First-principles data

rhombohedral RbScO<sub>2</sub> (R-3m) by r2SCAN => modulus of rigidity (G) 65.2 GPa, modulus of elasticity 163 GPa, Poisson's ratio ν 0.25, mass density 4.60 g cm⁻³, bulk modulus B 106 GPa, elastic anisotropy (universal index) 0.64
rhombohedral Rb<sub>3</sub>TlCe<sub>3</sub>Se<sub>8</sub> (R-3m) by r²SCAN+rVV10 => electron occupation of the 4p subshell per rubidium atom 6.0, rubidium 4p band centre (filled states only, Fermi level at zero) -11.09 eV, electron occupation of the 6s subshell per thallium atom 1.3, thallium 6s band centre (filled states only, Fermi level at zero) -5.89 eV, electron occupation of the 6p subshell per thallium atom 1.4, electron occupation of the 5d subshell per cerium atom 1.9
Sm2SiO4Te (Pbcm) by r2SCAN (remark: 4f levels left out) => computed energy gap 2.39 eV
monoclinic BaNi<sub>3</sub>Sb<sub>2</sub> (C2/m) by r2SCAN => optical reflectivity R at 450 nm 35 %, optical reflectivity R at 550 nm 39 %, optical reflectivity R at 633 nm 44 %, optical reflectivity R at 650 nm 44 %